formula  case  functional  remark  result
clean (100)-oriented TiN surface  reaction Ru(tmm)(CO)3 → RuC7H6O3* (in which its C bonds to the surface's N; Ru(tmm)(CO)3 = tricarbonyl(trimethylenemethane)ruthenium), cell footprint 1.16 nm², gas pressure set to 10 Pa  transition-state theory on rev-vdW-DF2//r2SCAN+rVV10  this method missed its lab check on sticking probabilities  log10 of the rate constant of the reaction from the adsorbed state in s⁻¹ (250 °C) 7.5
a free-standing (001) film of 6 cation layers cut from tetragonal (P42/nmc) HfO2  indexed on a 3.6 × 3.6 × 5.2 Å cell, with 4 H2O taken up on each face per 25 Å² cell  r2SCAN+rVV10  not checked against measurements; the film left that phase as it relaxed, and what it became depends on the search; some molecules are loosely bound and turn easily; sensitive to the arrangement of H  mean bond length of O bound to 3 cations (at the face with the higher vacuum level) 2.12 Å; mean Bader charge of O bound to 3 cations (at the face with the higher vacuum level) -1.33 e; mean bond length of OH bound to 1 cation (at the face with the higher vacuum level) 2.10 Å; mean Bader charge of OH bound to 1 cation (at the face with the higher vacuum level) -0.69 e; mean bond length of OH bound to 2 cations (at the face with the higher vacuum level) 2.14 Å; mean Bader charge of OH bound to 2 cations (at the face with the higher vacuum level) -0.67 e